DFT results

Within HSE06 on r2SCAN geometries, an O atom (bonded to 1 In, 2 Ga and 1 Zn; 3.17 Å from the defect) at an O vacancy (charge 0; the missing O was bonded to 1 Ga and 3 Zn; nearest metals Zn at 1.5 Å, Zn at 1.6 Å, Zn at 1.6 Å, Ga at 2.7 Å and In at 3.5 Å) in amorphous 1:2:1 indium-gallium-zinc oxide (remark: such values missed their lab check; a learned potential made the glass) is found to have a ¹⁷O C_Q of -1.57 MHz.